First-principles data

Within HISS, FeIrZn₆ (Pmm2) (remark: not the ground state) is found to have a volume of 13.9 Å³/atom.

Ti3Rh2NiGa2Al (Amm2) was studied in r²SCAN, where its volume equals 14.5 Å³/atom.

Within PET-OMat-S (machine-learned potential), Ag₂CoCu₃Sn₂ (Pm) (under 2 GPa pressure) is found to have a volume of 15.5 Å³/atom.

Within SevenNet-l3i5 (machine-learned potential), CoFe₉Pt₂ (C2/m) (biaxial ε∥ = +4.5%, (001) plane) is found to have a volume of 13.2 Å³/atom.